Simulation summary

crystal & case & theory & remark & result \\
\hline
clean Ru(0001) & C atom (bonded to 3 H and C) of intact adsorbed EtI, adsorbed at a surface density of 0.99 × 10¹⁴ per cm² & r2SCAN+rVV10 & at best metastable, as a reacted form is lower & C-H bond length (min) 1.09 angstrom; longest C-H bond distance 1.10 angstrom; d(C–C) 1.50 angstrom; height above the topmost non-hydrogen atom of the adsorbate-free surface 3.7 angstrom \\
α-cristobalite SiO₂(101) with 4.9 Q³ silanols/nm² & C atom (in C8H12HfNO2; bonded to 3 H and N; one of 2 alike) of the adsorbed product of the step O-Hf(C5H5)(NMe2)2* + HCOOH → O-Hf(C5H5)(NMe2)(O2CH)* + HNMe2 (earlier: HfCp(NMe2)3 binds at O-H and loses NMe2 as HNMe2), adsorbed at a surface density of 0.61 × 10¹⁴ per cm² & r2SCAN+rVV10 & the product may have lower forms & C-H bond length (min) 1.09 angstrom; longest C-H bond distance 1.10 angstrom; bond distance R(C–N) 1.44 angstrom; height above the topmost non-hydrogen atom of the adsorbate-free surface 2.5 angstrom \\
(0001)-oriented α-Al₂O₃ with its surface hydroxylated to 15.3 bridging OH per nm² & C atom (in C2H6Al; bonded to 3 H and Al; C-Al 2.02 Å) of the adsorbed product of the step O-SiMe3* + Al2Me6 → O-Al2Me5* + SiMe4 (earlier: SiMe3(NMe2) binds at O-H and loses NMe2 as HNMe2), adsorbed at a surface density of 0.73 × 10¹⁴ per cm² & r2SCAN+rVV10 & the product may have lower forms & C-H bond length (min) 1.09 angstrom; longest C-H bond distance 1.10 angstrom; height above the topmost non-hydrogen atom of the adsorbate-free surface 2.6 angstrom \\
bare monoclinic HfO2(-111) & C atom (in C2H6N; bonded to 3 H and N; C-N 1.46 Å) of reacted SiMe2(NMe2)2 (split into C4H12NSi (on Hf and O) and C2H6N (on Hf)), coverage 0.76 per nm² & r2SCAN+rVV10 & other products may be lower & C-H bond length (min) 1.09 angstrom; longest C-H bond distance 1.10 angstrom; height above the topmost non-hydrogen atom of the adsorbate-free surface 1.9 angstrom \\
clean Mo(110) & C atom (in C3H9Si; bonded to 3 H and Si) of reacted SiMe3Cl (split into C3H9Si (on Mo) and Cl (on Mo)), adsorbed at a surface density of 0.89 × 10¹⁴ per cm² & r2SCAN+rVV10 & other products may be lower & C-H bond length (min) 1.09 angstrom; longest C-H bond distance 1.10 angstrom; bond distance R(C–Si) 1.89 angstrom; height above the topmost non-hydrogen atom of the adsorbate-free surface 3.5 angstrom \\
pristine RuAl(110) & C atom (in C12H13Ru; bonded to 2 H and 2 C; one of 2 alike) of reacted (benzene)(1,3-cyclohexadiene)ruthenium (split into C12H13Ru (on Al and Ru) and H (on Ru)), adsorbed at a surface density of 1.00 × 10¹⁴ per cm² & r2SCAN+rVV10 & other products may be lower & C-H bond length (min) 1.09 angstrom; longest C-H bond distance 1.10 angstrom; minimum bond distance r_min(C–C) 1.51 angstrom; longest C-C bond distance 1.53 angstrom; height above the topmost non-hydrogen atom of the adsorbate-free surface 4.7 angstrom \\